Computed values

| Formula | Space group | Case | Theory | Remark | Result |
|---|---|---|---|---|---|
| PtAg8 | I4/mmm, #139 | (001) surface plane, 4.0 Å thick film | HSE06 | doubtful: it includes the strain energy of another functional's geometry | surface energy γ 1.0 J/m2 |
| PtSbAs | P2_13, #198 | neutral antisite antimony on the arsenic sublattice, 48-atom supercell | optB88-vdW | - | calculated energy gap between occupied and unoccupied states 0.000 eV |
| Y2TeSe | P63/mmc | S substituting for Se, 1 in 8 | r2SCAN+D3(BJ)-ATM+SOC | doubtful: it includes the strain energy of another functional's geometry | substitution energy E_sub -0.7 eV |
| Heusler-type trimanganese silicide | - | neutral silicon-site vacancy, 32-atom supercell | r2SCAN | - | average nearest-neighbor outward relaxation at the defect site -0.159 Å; maximum host-atom displacement 0.159 Å |
| CaMgBi | - | (100)-oriented slab, film thickness ~9 Å, plane indexed on the ordered lattice, Sr replacing the outermost Ca atoms | HSE06 | doubtful: this k-mesh is coarse for a metal | WF 3.5 eV |
| Au9Ag2Sn | P4/mmm, #123 | neutral silver-site vacancy, 24 atoms per supercell, pure elements as reference | r2SCAN | - | defect formation energy 0.7 eV |
| YRh2Pt | C2/m, #12 | neutral yttrium-site vacancy (20-fold site), 36-atom supercell | r2SCAN | - | average nearest-neighbor outward relaxation at the defect site -0.025 Å; maximum host-atom displacement 0.182 Å |
| Hf4IrZn3 | Pmmm | neutral N interstitial, 32-atom cell | SCAN+rVV10 | - | DOS within ~0.4 eV of E_F 0.488 states/eV per atom |
| WSnS2Se2 | P-6m2, #187 | indium-for-tin substitution, 1 in every 4 substituted | rVV10 | doubtful: it relaxed to a cell whose proportions differ from the given one's by over 8% | substitution energy E_sub 0.0 eV |
| Ta4SiSe8 | F-43m, #216 | arsenic-for-silicon substitution, 1 in every 4 substituted | r2SCAN+SOC | doubtful: it includes the strain energy of another functional's geometry | substitution energy E_sub 0.1 eV |
| Ca2PdAu | P4/mmm | Cd substituting for Ca, 1 in 16 | PBEsol | - | DOS within ~0.4 eV of E_F 0.426 states/eV per atom |
| YGeS | P4/nmm | (100) surface, 11.2 Å film | LDA | - | DOS within ~0.2 eV of E_F 0.446 states/eV per atom |